Calculations on monoclinic NiSbAs (Cc) with DFT-r2SCAN (remark: without LO-TO splitting) yield a highest optical phonon frequency at Γ of 293 cm⁻¹.